Computed values

Compound, Space group, Case, Theory, Total energy with respect to the Cmc21 configuration with 44% unlike-atom pairs [meV/atom]
Al1 Ga2 P3, #36, Cmc21 order with 33% unlike pairs, PBE, -0.413